Computed values

Formula & Case & Functional & Remark & Result \\
\hline
amorphous SiO$_2$ surface model (OH coverage = 4.1 nm⁻²) & band of the O-H stretch of hydrogen-bonded OH bonded to Si (the 3rd highest in wavenumber of 3 such; one mode per cell) at the reacting site after the step O-H* + SiMe3(NC4H8) → O-SiMe2(NC4H8)* + CH4, simulation cell of 1.5 nm² & r2SCAN+rVV10 & such values missed their lab check in r2SCAN+rVV10; one small patch, and a learned potential made the glass; the product may have lower forms & harmonic vibrational wavenumber ν̃ 2306 1/cm; harmonic frequency with H replaced by D 1715 1/cm \\
perovskite BaTiO$_3$ with 2 substitutional Nd_Ba and 1 V_Ba in 8 formula units & zero-stress geometry in P4mm, lowest-energy atomic arrangement found, axes chosen so that a$_{pc}$ ≤ b$_{pc}$ ≤ c$_{pc}$ & DFT (LDA) & not checked against measurements; the cell is polar, so this may be a frozen ferroelectric's response; includes local shifts around the defects & ionic polarisation using formal charges 16.6 μC cm⁻² \\
Y_Ti substitutional defect in amorphous Ti$_{42}$Si$_8$N$_{50}$ & averaged over sites & DFT-r2SCAN & not checked against measurements; a learned potential made the glass; some hops don't start from their lowest state; sites were chosen for an easy hop of the host's atom & energy barrier for hopping into an adjacent Ti vacancy 0.44 eV \\
hexagonal La$_2$O$_3$(0001) hydroxylated to 10.0 OH/nm² & reaction OH* + EtSH → SEt* + H2O (surface group's replacement), surface supercell of 1.20 nm² & r2SCAN+rVV10 & not checked against measurements; a barrierless path may exist; a higher saddle may lie on the way; a lower path may exist; the product isn't quite the equation's; the saddle covers only a later part of the step; the saddle covers only part of the step & ΔE‡_rev (referenced to an intermediate) 0.06 eV \\